compound, space group, system, functional, density of states within about 0.4 eV of the Fermi level [states/eV per atom]
Ti₂ZrHfGe₄, Pmm2, 1 + 1 superlattice, PBEsol, 0.545
WMoSi₄, P4/mmm, 1 + 1 superlattice, LDA, 0.130
Ni₂GeAl, P4/mmm, -, PBE, 0.381
Ti2AgLi, P4mm, -, r2SCAN+D3(BJ), 0.522